DFT results

r²SCAN gives LaGe deposited on InGaAs$_{2}$ (001) an interfacial energy γ of -0.42 J m-2. r²SCAN gives V$_{2}$Ga$_{5}$ deposited on InGaP$_{2}$ (001) an interfacial energy γ of 0.81 J m-2. r²SCAN gives TiNi deposited on InGaP$_{2}$ (001) an interfacial energy γ of -0.44 J m-2. r²SCAN gives Cr deposited on InP (100) an interfacial energy γ of 0.91 J m-2. r²SCAN predicts that ZrAl3 on AlGaN2(10-10) has an interfacial energy γ of 1.01 J m-2. r²SCAN predicts that ScNiGa$_{2}$ deposited on diamond (111) has an interfacial energy γ of 3.31 J m-2. r²SCAN gives Y$_{3}$Au$_{2}$ deposited on SiGe (110) an interfacial energy γ of -0.69 J m-2. r²SCAN predicts that TiAl deposited on H-terminated diamond (110) has an interfacial energy γ of 0.84 J m-2. r²SCAN predicts that LaPd$_{3}$ deposited on c-BN (110) has an interfacial energy γ of 3.27 J m-2. r²SCAN predicts that TaSi2 on InP(001) has an interfacial energy γ of 1.41 J m-2. r²SCAN gives NbB$_{2}$ deposited on InGaP$_{2}$ (001) an interfacial energy γ of 0.96 J m-2. r²SCAN gives TaIr$_{3}$ deposited on Si (100) an interfacial energy γ of 0.03 J m-2. r²SCAN gives ScNiGa2 on AlN(10-10) an interfacial energy γ of 1.53 J m-2. r²SCAN predicts that Sc$_{5}$Si$_{3}$ deposited on ZnS (001) has an interfacial energy γ of -1.15 J m-2. r²SCAN predicts that ErAs deposited on AlGaSb$_{2}$ (001) has an interfacial energy γ of 0.75 J m-2. r²SCAN gives TiSi deposited on Si (110), with Bi segregated at the interface an interfacial energy γ of 1.42 J m-2. r²SCAN gives ScSe deposited on Si (110) an interfacial energy γ of 0.59 J m-2. r²SCAN predicts that Be on ZnO(000-1) has an interfacial energy γ of -4.09 J m-2. r²SCAN gives Zr2Rh on CdS(0001) an interfacial energy γ of -1.04 J m-2. r²SCAN predicts that VNi$_{3}$ deposited on diamond (110) has an interfacial energy γ of 4.00 J m-2. r²SCAN gives PtSn deposited on diamond (110) an interfacial energy γ of 4.33 J m-2. r²SCAN predicts that Zr$_{5}$Ge$_{3}$ deposited on CdTe (110) has an interfacial energy γ of 0.52 J m-2. r²SCAN gives YSi on Si(110), with segregated Se an interfacial energy γ of 0.52 J m-2. r²SCAN gives ZrAl3 on diamond(001) an interfacial energy γ of 3.74 J m-2. r²SCAN predicts that PdTe$_{2}$ deposited on α-Ga$_{2}$O$_{3}$ (0001) has an interfacial energy γ of 1.40 J m-2. r²SCAN predicts that Zr5Si3 on Ga2AsSb(110) has an interfacial energy γ of 0.17 J m-2. r²SCAN gives ZrNi2Si2 on CdSe(0001) an interfacial energy γ of 0.59 J m-2. r²SCAN predicts that Er$_{3}$Si$_{5}$ deposited on Si (111), with Ga segregated at the interface has an interfacial energy γ of 0.31 J m-2. r²SCAN predicts that MgCu$_{2}$ deposited on Si (100) has an interfacial energy γ of 0.88 J m-2. r²SCAN predicts that Mg deposited on BAs (001) has an interfacial energy γ of -0.16 J m-2. r²SCAN predicts that CaSi deposited on GaN (0001) has an interfacial energy γ of 0.41 J m-2. r²SCAN predicts that Zr2Rh on GaN(10-10) has an interfacial energy γ of -0.42 J m-2.